Computed values

- HfTiRhAg$_{3}$ (space group P4mm): SevenNet-l3i5 (machine-learned potential) ΔH$_{f}$ -0.23 eV atom⁻¹